Crystal & Space group & Case & Theory & Remark & Result \\
\hline
RbHgScF6 & P312 & +1.2% uniaxial strain along [11-20] & r2SCAN & - & wavenumber of the lowest-lying optical phonon at the Brillouin zone centre (negative if imaginary) 42.02 cm^-1; ⟨ε∞⟩ 2.143; orientationally averaged refractive index in the long-wavelength limit 1.464 \\
MgAl2TiO6 & R3 & -2.4% uniaxial strain along [0001] & PBEsol+DMFT & - & largest long-lived d-shell local moment in the paramagnetic state 0.000 Bohr magnetons; highest instantaneous on-site magnetic moment of the d electrons 1.157 Bohr magnetons \\
ZrTaPt & P4/nmm & - & M06-SX & - & theoretical band gap 0.00 eV \\
Mg5SSe4 & Immm & - & r2SCAN & - & theoretical band gap 2.47 eV \\
RbTlCuAuI4 & C2 & +0.5% uniaxial strain along [100] & r2SCAN & - & energy difference ΔE with respect to the unstrained lattice 0.059 meV/atom; uniaxial stress σ (positive in tension) 0.095 GPa \\
Ba2LuWO6 & C2/m & - & PBEsol & without LO-TO splitting & maximum zone-center phonon frequency (no LO-TO splitting) 798 cm^-1 \\
TaW2Ru & F-43m & - & vdW-DF & - & volume per atom 16.5 Å^3/atom \\
ordered In0.5Ga0.5Te & I4/mcm & - & LDA & - & volume per atom 28.1 Å^3/atom \\
KRbAuBr3F & Pm & - & SevenNet-l3i5 (machine-learned potential) & - & formation energy from the elements -1.39 eV atom⁻¹ \\
TiW3 & P4/mmm & - & LDA & - & D(E) averaged from about 0.2 eV below to about 0.2 eV above EF 0.820 states/eV per atom; average Fermi velocity 5.364 10⁵ m/s \\
AgRhSe2 & R-3m & - & r2SCAN & - & median photon energy of the optical transitions 1.613 eV \\
TaGe2 & P4/nmm & - & mBEEF & - & D(E) averaged from about 0.2 eV below to about 0.2 eV above EF 0.373 states/eV per atom \\
ordered YTe0.5Se0.5 & R3m & -1.5% uniaxial strain along [11-20] & HSE12s & - & volume per atom 26.1 Å^3/atom \\
ScBi2SbS6 & P1 & +2.4% uniaxial strain along [001], other dimensions held & r2SCAN & - & avg. NN distance rNN 2.554 Å; shortest S–X distance (X in the first shell) 2.451 Å; distance from S to its farthest first-shell neighbor 3.378 Å \\
Au2HgSiS2Se2 & C2 & - & PET-OMat-S (machine-learned potential) & - & polycrystalline shear modulus in the Voigt-Reuss-Hill approximation 4.95 GPa; Young's modulus E in the Hill approximation 12.19 GPa; Poisson's ratio (Voigt–Reuss–Hill average) 0.232; polycrystalline longitudinal elastic wave velocity vl 1.524 km/s; vt (polycrystal) 0.900 km/s; Debye temperature from elastic constants 96.95 K \\
Ca2VAsO7 & Cm & +1% uniaxial strain along [100], other dimensions held & mBEEF & - & energy difference ΔE with respect to the unstrained lattice 0.428 meV/atom; uniaxial stress σ (positive in tension) 0.937 GPa \\
Ba2Cu2CoO2Se2 & I4/mmm & - & PET-OMat-S (machine-learned potential) & doubtful: it relaxed to a cell whose proportions differ from the given one's by over 8% & wavenumber of the lowest-lying optical phonon at the Brillouin zone centre (negative if imaginary) 25.06 cm^-1 \\
Te3Se5O18 & R3 & - & r2SCAN+D3(BJ) & doubtful & hole eff. mass (directional harmonic avg.) 3.524 m₀ \\
ScHfCu2 & I4/mmm & - & LAK & - & D(E) averaged from about 0.2 eV below to about 0.2 eV above EF 0.744 states/eV per atom; average Fermi velocity 3.806 10⁵ m/s \\
Na3RbAg2Bi2 & Pm & - & PBEsol & - & bulk elastic modulus 21 GPa \\
Mg4PdAl & I422 & - & r2SCAN & without LO-TO splitting & maximum zone-center phonon frequency (no LO-TO splitting) 332 cm^-1 \\
InVO4 & I41/a & on the lattice of ScVO4 & r2SCAN & - & avg. NN distance rNN 1.799 Å; mean distance between the indium site and the 8 closest atoms 2.237 Å \\
Hf2PtNiGe2 & P-4m2 & - & r2SCAN & - & wavenumber of the lowest-lying optical phonon at the Brillouin zone centre (negative if imaginary) 108.4 cm^-1; orientation-averaged phonon thermal conductivity at room temperature 12.42 W m⁻¹ K⁻¹; lattice thermal conductivity κ⊥ (normal to c) at room temperature 13.08 W m⁻¹ K⁻¹; κL,c(300 K) 11.12 W m⁻¹ K⁻¹; orientation-averaged phonon thermal conductivity at room temperature for isotopically pure material 12.71 W m⁻¹ K⁻¹ \\
ScAgS2 & C2 & - & PBEsol & - & volume per atom 18.9 Å^3/atom \\